Simulation summary

compound, system, theory, remark, result
amorphous In-Zn oxide (In:Zn = 2:1), "O atom (neighbours Zn at 1.90 Å (which has 4 O), In at 2.18 Å (5 O), In at 2.22 Å (6 O), In at 2.40 Å (6 O)), defect-free, quenched sample 7, 1 eV broadening, energy scale calibrated to ZnO's measured peak", r²SCAN with half a core hole, not checked against measurements; a learned potential made the glass, oxygen K-edge photoabsorption cross section at peak 1 of 4 1.11 Mb; O K-edge absorption cross section at the 2nd of 4 peaks 1.05 Mb; O K-edge NEXAFS cross section at the 3rd of 4 maxima 0.41 Mb; O K-edge absorption cross section at the 4th of 4 peaks 0.44 Mb
gas-phase ligand exchange Al(CH3)2Cl + Si(CH3)3(N(CH3)2) → Al(N(CH3)2)(CH3)2 + SiCl(CH3)3, -, r²SCAN-D4//ωB97X-D3(BJ), not checked against measurements, enthalpy change from reactants to products at 298 K 15.8 kJ/mol
"near-interface Ga dangling bond (three N neighbours) with an extra H, Al2SiO5 on GaN(0001)", "Ga-face GaN(0001)/Al2SiO5, interface no. 1, 0.8 Å on the GaN side", r²SCAN, one site in one model; a lower structure may be missing; a form with H as a separate proton is probably lower; not checked against measurements, "E_bind of H (isolated-atom reference, positive = stable against loss of the atom), same charge 0 with and without the atom 3.16 eV; binding energy with respect to free atomic hydrogen (positive if favorable) for a Fermi level at the GaN valence band edge 0.92 eV"
a-GaZnO (Ga:Zn = 1:1), "13 O atoms (those within 4 Å of the defect) at an O vacancy with one H 2.2 Å away (charge -1; as H on metal; the missing O was bonded to 2 Ga and 2 Zn; the metals nearest to the vacant site are Ga at 1.4 Å, Ga at 1.6 Å, Zn at 2.1 Å, Zn at 2.6 Å and Zn at 2.7 Å)", r²SCAN, "not checked against measurements; a learned potential made the glass; metals trap two of the electrons; without the cell's charged background, about 0.2 eV higher per unit of positive charge", site-averaged initial-state O 1s CLBE shift relative to the same sites without the defect -0.07 eV